Within r²SCAN, Pd6SeS (Amm2) (1 + 1 superlattice) is found to have a D(E) averaged from about 0.4 eV below to about 0.4 eV above EF of 0.504 states/eV per atom.

VMn2 (I4/mmm) was studied in r²SCAN, where its heat of formation equals 0.1 eV/atom.